Computed values

With r²SCAN+rVV10, we obtain for the (101) surface of rutile (P42/mnm) GeO2 (clean, lowest-energy termination found) (remark: not checked against measurements) an excess surface energy of 2.06 J/m².